Computed values

DFT (PBE) run on VSiC₂ [P3m1, trigonal], point defect P_C (next to 1 Si and 3 V), 25% P doping finished: lattice parameter a = 3.130 Å, c-axis lattice parameter = 5.785 Å, mean dopant-site bond length (CN = 4) = 2.326 Å, atomic volume change ΔΩ/Ω0 = 10.16 %
DFT (PBE) run on 2H-molybdenum ditelluride, atomically thin sheet, 2L (remark: doubtful) finished: CBM effective mass = 0.54 m_e
DFT-LDA run on W₂Pt₄NiSi₅ [Pm, monoclinic] finished: calculated energy gap = 0.00 eV
DFT (PBE) run on PdNiSi₂(100) surface [Pmn2₁, orthorhombic], 5.1 Å thick film finished: average nearest-neighbor distance = 2.300 Å, film thickness measured between the outermost atomic centers = 3.433 Å, min. internuclear distance = 2.246 Å
DFT (r2SCAN) run on HfTi₂C₃ [P3̄m1, trigonal], point defect Sc_Hf, 1-in-4 replacement finished: ΔE_sub = 1.18 eV
DFT (PBE) run on Ru₂CoNiAl₄ [R3̄m, rhombohedral], point defect V_Co⁰, 32-atom cell, μi = μi(pure element) (remark: doubtful: it includes the strain energy of another functional's geometry) finished: E_form = 1.50 eV
PET-MAD-S 1.6+D3(BJ) (machine-learned potential) run on ordered In₀.₅Ga₀.₅S [P6₃mc, hexagonal], atomically thin sheet, 2L finished: energy of cleavage = 0.32 J/m²
HSEsol run on Al2CTe [R3m], (11-20) surface, 5.4 Å film finished: calculated energy gap = 0.77 eV
DFT (PBE) run on Cs₂PtCl₃I₃(112̄0) surface [R3m, rhombohedral], 16.1 Å thick film finished: electron affinity χ = 4.79 eV
DFT (r2SCAN) run on Sn₂PtSSe₅ [Cm, monoclinic], atomically thin sheet, 1L nanosheet (remark: doubtful) finished: ionization potential = 6.34 eV
DFT (PBE) run on WSSe [Pm, monoclinic], point defect V_Se⁰ (site 3 of 4), 24-atom cell, μi = μi(pure element) (remark: doubtful: it includes the strain energy of another functional's geometry) finished: E_form = 2.64 eV
DFT (PBE) run on Rb2O [R-3m] finished: calculated minimum direct band gap = 0.514 eV
DFT (PBE) run on ordered Sn₀.₅Si₀.₅O₂ [C222₁, orthorhombic], point defect P_O (site 1 of 2), 1-in-16 replacement finished: calculated largest gap near EF = 1.257 eV, calculated HOMO-LUMO gap = 1.257 eV
DFT (PBEsol) run on CoB (cobalt monoboride) [Pnma, orthorhombic], (100) surface, 10.2 Å thick film finished: average nearest-neighbor distance = 1.929 Å, film thickness measured between the outermost atomic centers = 9.090 Å, min. internuclear distance = 1.806 Å
rev-vdW-DF2 run on HfTaNbC₃(010) surface [Imm2, orthorhombic], 4.5 Å thick film finished: vacuum work function = 3.58 eV
DFT (PBE) run on In5Al3N8 [P3m1], Hg substituting for In (site 1 of 5), 1 in 15 finished: lattice parameter a = 3.392 Å, c-axis lattice parameter = 22.48 Å, mean dopant-site bond length (CN = 4) = 2.273 Å, atomic volume change ΔΩ/Ω0 = 0.211 %
DFT (PBEsol) run on ordered Ta₀.₅Nb₀.₅N [P6̄m2, hexagonal], point defect V_N⁰, 36-atom cell, μi = μi(pure element) finished: E_form = 4.98 eV
DFT (PBE) run on α-cristobalite-like carbon dioxide(101) surface, 9.9 Å thick film (remark: doubtful) finished: surface energy = -0.45 J/m²
DFT (PBEsol) run on Ag₅CuSn₂ [Pm, monoclinic] finished: N(E) within ~0.4 eV of EF = 0.267 states/eV per atom
DFT (PBE) run on YScSi2O7 [C2/m], neutral Si interstitial, 44-atom cell, from the pure elements (remark: doubtful: it includes the strain energy of another functional's geometry) finished: E_form = 4.88 eV
SevenNet-0 (machine-learned potential) run on PdNi(001) surface [Pmmn, orthorhombic], 10.8 Å thick film finished: surface energy = 1.43 J/m²
DFT-LDA run on NaLaNi₄Si₂ [P6̄m2, hexagonal], point defect Naᵢ⁰, 32-atom simulation cell finished: N(E) within ~0.4 eV of EF = 0.641 states/eV per atom
rVV10 run on ReAg2Cl6 [R-3], neutral Re vacancy, 36-atom cell (remark: not the ground state) finished: calculated HOMO-LUMO gap = 0.000 eV
PET-MAD-S 1.6 (machine-learned potential) run on zinc-blende SiGe [F-43m], N substituting for Ge, 1 in 16 finished: ΔE_sub = 1.39 eV
MACE-MPA-0 (machine-learned potential) run on ordered NiGe₀.₅Si₀.₅(110) surface [Pmm2, orthorhombic], 6.8 Å thick film finished: surface energy = 0.83 J/m²
MACE-MPA-0 (machine-learned potential) run on wurtzite copper iodide, point defect Mn_Cu, 1-in-18 replacement finished: ΔE_sub = 0.33 eV
DFT (PBE) run on Ag6AlSn [Pmm2], Cu substituting for Ag (site 4 of 4), 1 in 24 finished: lattice parameter a = 4.732 Å, lattice parameter b = 5.995 Å, c-axis lattice parameter = 5.107 Å, mean dopant-site bond length (CN = 12) = 2.894 Å, atomic volume change ΔΩ/Ω0 = -0.985 %
PET-OMat-S (machine-learned potential) run on K₂LiP [Cmcm, orthorhombic] finished: enthalpy of formation = -0.39 eV atom⁻¹
DFT (r2SCAN) run on Ir₃TeSe₅ [Cm, monoclinic] finished: density ρ = 9.914 g/cm3, average nearest-neighbor distance = 2.499 Å, lattice parameter a = 18.84 Å, lattice parameter b = 3.809 Å, c-axis lattice parameter = 5.132 Å, conventional unit cell angle β = 91.39 degrees
DFT (PBEsol) run on Si4GeSn3 [R3m], neutral Si vacancy (site 3 of 4), 32-atom cell finished: N(E) within ~0.4 eV of EF = 0.182 states/eV per atom
DFT (PBE) run on SnPtS2Se2, sheet finished: electron affinity χ = 4.67 eV
RPBE run on In₃P₂Sb [P3m1, trigonal], point defect Bi_Sb, 1-in-4 replacement (remark: doubtful: it includes the strain energy of another functional's geometry) finished: ΔE_sub = 0.47 eV